First-principles data

## AlMe3 adsorbed on α-quartz SiO2(0001) with 9.7 F per nm², coverage 0.70 per nm², intact
CCSD(T)-corrected RPA+rSE//r2SCAN+rVV10 results
remark: not checked against measurements; counts from the monomer, though the vapour can be largely dimers; at best metastable, as a reacted form is lower in r2SCAN+rVV10
binding energy to the surface (negative if bound): -0.37 eV